{"formula": "ZrTi₅N₆", "sg": "P3̄m1", "xc": "PET-OMAD-S (machine-learned potential)", "formation energy [eV per atom]": -1.94}
{"formula": "BiCuO₂", "sg": "P6₃/mmc", "xc": "PET-OMat-S+D3(BJ) (machine-learned potential)", "remark": "without LO-TO splitting", "highest zone-center phonon frequency [cm⁻¹]": 674}
{"formula": "BeTe", "sg": "P4₂/mnm", "case": "under uniaxial strain of +2% in the [110] direction, other dimensions fixed", "xc": "r²SCAN+D4", "static dielectric constant": 7.9}
{"formula": "antifluorite Mg₂Si", "case": "biaxial ε∥ = +2%, (110) plane", "xc": "PBEsol on HSE06 bands + spin-orbit coupling", "electron mobility at 300 K (mean over directions) [cm²/(V s)]": 424.6, "electron mobility at 300 K (in the strained plane, on average) [cm²/(V s)]": 513.1, "electron mobility at 300 K (normal to the strained plane) [cm²/(V s)]": 247.7, "hole mobility at 300 K (mean over directions) [cm²/(V s)]": 269.1, "hole mobility at 300 K (in the strained plane, on average) [cm²/(V s)]": 123.9, "hole mobility at 300 K (normal to the strained plane) [cm²/(V s)]": 559.4, "observed": "unstrained Mg2Si (Fm-3m): electron mobility 405 cm²/(V s) (300 K); unstrained Mg2Si (antifluorite, Fm-3m): hole mobility 70 cm²/(V s) (298 K)"}
{"formula": "Si₄Ge₃C", "sg": "P4̄3m", "xc": "AM05", "volume [Å³ per atom]": 18.1}
{"formula": "IrRh₂", "sg": "Immm", "xc": "HSE06", "density of states within about 0.2 eV of the Fermi level [states/eV per atom]": 0.789, "mean Fermi velocity [10⁵ m/s]": 6.026}
{"formula": "KMg₄Sb₃", "sg": "R3̄m", "xc": "PET-MAD-S 1.6 (machine-learned potential)", "lowest optical phonon at the zone centre (negative if imaginary) [cm⁻¹]": 53.51}
{"formula": "Cu3SbS4", "sg": "P-43m", "xc": "optB88-vdW", "bulk modulus [GPa]": 67}